| Compound | Case | Method | Remark | ε(-3/-4) − E_VBM, 4H-SiC [eV] | EC − E(-3/-4) for 4H-SiC [eV] | -3/-4 CTL referenced to the VBM of amorphous SiO₂ [eV] | EC − Et (-3/-4, a-SiO₂) [eV] |
|---|---|---|---|---|---|---|---|
| near-interface V_Si for SiO₂ on polar-face 4H-SiC (model 3) | 0.6 Å into 4H-SiC from interface 1, the Si face (0001) against SiO₂, site bonded to 3 C + 1 O | HSE | one site in one model; one charge is only metastable; includes a wider rearrangement of the stack; this method missed its lab check | 3.61 | -0.47 | 6.13 | 1.35 |